DFT results

W in the symmetric tilt Σ3(112)/[11̄0] GB of fcc Ir, Ir-site substitution at the loosest site, GB area per solute 0.72 nm² by DFT-r2SCAN (remark: this method missed its lab check) -> impurity segregation energy with respect to the substitutional position in bulk Ir (negative = attractive) 0.39 eV